DFT results

Q: What does r2SCAN on HSE06 geometries give for a pair made of nitrogen-site carbon and aluminum-site magnesium in AlN (charge +1, spin 1/2, about C1 symmetry, nucleus: Al with 4 N at 1.87 to 1.96 Å, 2.91 Å from the atom with the most spin) (remark: this charge is never the stable one; the isotropic part lacks core polarization)?
A: The ²⁷Al isotropic hyperfine coupling constant is 41.1 MHz and the ²⁷Al dipolar hyperfine coupling b (A∥ = a_iso + 2b) is 3.80 MHz.